Calculated properties

According to RPBE, Si at the Σ7 (0001) twist grain boundary in hcp Ru (one solute atom per 1.33 nm²) (remark: the same calculation in r2SCAN missed its lab check) has an impurity segregation energy from substitutional solution in bulk ruthenium, energetically most favourable site (negative if bound) of -0.60 eV.